Simulation summary

[r2SCAN meta-GGA] Al16 Os7 Ti6 (Fm-3m, No. 225): principal EFG component V_zz at the Ti site = 5.13 ×10²¹ V/m², η of the EFG at Ti = 0.00, size of the Ti NMR quadrupolar coupling C_Q = 30.6 MHz, highest nuclear quadrupole resonance frequency of titanium = 6.57 MHz
[r2SCAN meta-GGA] Tl2(IO3)3 (P-1): CBM effective mass = 1.60 m_e
[r2SCAN meta-GGA] Co2 Ge1 (P4/nmm, No. 129): resistivity × MFP, worst axis = 16.1 ×10⁻¹⁶ Ω m², spin polarization P of the electric current = 69 %
[HSE06 hybrid DFT] Cl6 Mn1 Pu1 (C2/m, No. 12): theoretical E_g^dir = 1.82 eV
[r²SCAN+rVV10] Ag1 Cl6 Cs2 Hg1 (I4/mmm, No. 139): CBM effective mass = 1.20 m_e
[r2SCAN meta-GGA] Sc2Pt4GeSi (Amm2): average interband ε₂ between 800 and 2500 nm = 13
[r²SCAN+rVV10] ordered Cs0.5Li0.5AgCl2 (I-42m, No. 121): basal-plane hole effective mass = 1.4 m_e, effective hole mass along the crystallographic c axis = 2.4 m_e
[r2SCAN meta-GGA] Ir2 Te2 Zr7 (Imm2, No. 44): ε_2^inter(0.5 eV) = 55, ε_2^inter(0.75 eV) = 39, ε_2^inter(1 eV) = 29, ε_2^inter(1.25 eV) = 29, ε_2^inter(1.5 eV) = 23, ε_2^inter(2 eV) = 19